Simulation summary

PET-MAD-S 1.6 (machine-learned potential) predicts that AlGa2B3N2Sb4 (Cm) has a min. optical phonon freq. at Γ (imag. as negative) of 36.03 cm^-1.
GAM predicts that Cd2GeSiN4 (I-4) (constrained to the Zn2GeSiN4 lattice) has a min. optical phonon freq. at Γ (imag. as negative) of 121.1 cm^-1, a direction-averaged optical dielectric constant of 5.364, a n∞ (orientational average) of 2.316 and an optical birefringence (extraordinary minus ordinary) of -0.031.
r²SCAN+D3(BJ) predicts that CuAu-ordered copper aluminium diselenide (under uniaxial strain of -1.6% in the [110] direction) has a min. optical phonon freq. at Γ (imag. as negative) of 53.57 cm^-1.
PBEsol gives AlInO3 (R3m) (pressurized to 12 GPa) a min. optical phonon freq. at Γ (imag. as negative) of 188.5 cm^-1, an isotropic average of the lattice thermal conductivity tensor at 300 K of 41.52 W/m·K, a lattice contribution to the thermal conductivity normal to the c axis at 300 K of 43.89 W/m·K, a c-axis component of the lattice thermal conductivity tensor at 300 K of 36.78 W/m·K and an orientation-averaged phonon thermal conductivity at 300 K for isotopically pure material of 41.62 W/m·K.
PBEsol gives VRb2I3F (Immm) (constrained to the K2VI3F lattice) a min. optical phonon freq. at Γ (imag. as negative) of 27.94 cm^-1.
r2SCAN gives ZnFeY2C (P4/mmm) (under uniaxial strain of +1.2% in the [110] direction) a min. optical phonon freq. at Γ (imag. as negative) of 56.06 cm^-1.
PET-MAD-S 1.6 (machine-learned potential) gives AgHfMg4 (P4/mmm) a min. optical phonon freq. at Γ (imag. as negative) of 56.98 cm^-1.
PET-OMAD-S (machine-learned potential) predicts that Cu5AuPt2 (I4/mmm) has a min. optical phonon freq. at Γ (imag. as negative) of 23.87 cm^-1.
PBEsol predicts that ZrRuNiMg (F-43m) has a min. optical phonon freq. at Γ (imag. as negative) of 169.9 cm^-1, an e-ph coupling constant of 0.135 and an electron MFP at 300 K of 13.79 nm.
PBEsol gives BiIn4 (P-3m1) a min. optical phonon freq. at Γ (imag. as negative) of 19.59 cm^-1.
PBEsol predicts that LiSr2Si (Amm2) has a min. optical phonon freq. at Γ (imag. as negative) of 87.25 cm^-1, an e-ph coupling constant of 0.437 and an electron MFP at 300 K of 3.192 nm.
vdW-DF3-opt2 gives trichloroborane (P6_3/m) (pressurized to 1 GPa) a min. optical phonon freq. at Γ (imag. as negative) of 56.80 cm^-1.
r2SCAN predicts that Al2Ga2In3N7 (I-4m2) has a min. optical phonon freq. at Γ (imag. as negative) of 73.27 cm^-1.
PBEsol predicts that β-tin (under uniaxial strain of -0.5% in the [001] direction) has a min. optical phonon freq. at Γ (imag. as negative) of 42.00 cm^-1.
SevenNet-l3i5 (machine-learned potential) gives CoInO4 (P21/c) (on the lattice of IrInO4) a min. optical phonon freq. at Γ (imag. as negative) of -27.57 cm^-1.
PET-OMat-S (machine-learned potential) predicts that GaMo4GeC2 (P-6m2) has a min. optical phonon freq. at Γ (imag. as negative) of 75.92 cm^-1.
rVV10 predicts that montroydite (mercury(II) oxide) (Pnma) (shear strain of +3.38% between the [100] and [001] directions) has a min. optical phonon freq. at Γ (imag. as negative) of 36.20 cm^-1.
PBEsol predicts that ZnCuAgSiTe4 (I-4) has a min. optical phonon freq. at Γ (imag. as negative) of 37.93 cm^-1.
r²SCAN+D3(BJ) gives In3Te4 (R-3m) ((0001) biaxial strain, ε = +1%) a min. optical phonon freq. at Γ (imag. as negative) of 16.06 cm^-1.
r²SCAN+D4 gives Al2Na2OSe3 (C2) a min. optical phonon freq. at Γ (imag. as negative) of 64.07 cm^-1, a direction-averaged optical dielectric constant of 4.083 and a n∞ (orientational average) of 2.021.
PBEsol gives CdMg2Se2Te (Cmc2_1) (under uniaxial strain of -3% in the [100] direction) a min. optical phonon freq. at Γ (imag. as negative) of 35.84 cm^-1, a direction-averaged optical dielectric constant of 5.881 and a n∞ (orientational average) of 2.425.
HSE06 predicts that Ba2Li3Ge (R-3m) (on the lattice of Ba2Mg3Ge) has a min. optical phonon freq. at Γ (imag. as negative) of -60.66 cm^-1.
r2SCAN gives ZnHgSeS (Cc) (under uniaxial strain of -1.2% in the [010] direction) a min. optical phonon freq. at Γ (imag. as negative) of 31.73 cm^-1.
PBEsol gives SnSiC (P-3m1) (+3% uniaxial strain along [1-100], other dimensions held) a min. optical phonon freq. at Γ (imag. as negative) of 73.95 cm^-1.
HSE06 predicts that PdP2O6 (Pmna) (-1.5% uniaxial strain along [100]) has a min. optical phonon freq. at Γ (imag. as negative) of 30.80 cm^-1.
PBEsol gives chalcopyrite CuAlS2 (I-42d) (+2% uniaxial strain along [001]) a min. optical phonon freq. at Γ (imag. as negative) of 82.52 cm^-1, a direction-averaged optical dielectric constant of 6.929, a n∞ (orientational average) of 2.632 and an optical birefringence (extraordinary minus ordinary) of 0.017. When unstrained CuAlS2 (chalcopyrite, I-42d) is measured, the refractive index is 2.4.
vdW-DF-cx predicts that CaZnO2 (P3121) has a min. optical phonon freq. at Γ (imag. as negative) of -55.13 cm^-1.
PET-OMat-S (machine-learned potential) gives Bi2IrLiO6 (R3) a min. optical phonon freq. at Γ (imag. as negative) of 91.55 cm^-1.
PET-MAD-S 1.6 (machine-learned potential) gives Sc3Ti3Ru2Al4 (I4/mmm) (+6.75% shear strain between [100] and [001]) a min. optical phonon freq. at Γ (imag. as negative) of 109.2 cm^-1.
PBEsol predicts that CdNa2SiSe2Te2 (C2) (constrained to the Ag2CdSiSe2Te2 lattice) has a min. optical phonon freq. at Γ (imag. as negative) of 21.47 cm^-1.
PET-OMat-S (machine-learned potential) predicts that ScCo2Sn (Fm-3m) (at 10 GPa) has a min. optical phonon freq. at Γ (imag. as negative) of 204.7 cm^-1.
PBEsol predicts that PdRb2AsP (P2_1/m) ((001) biaxial strain, ε = -1.2%) has a min. optical phonon freq. at Γ (imag. as negative) of 53.71 cm^-1.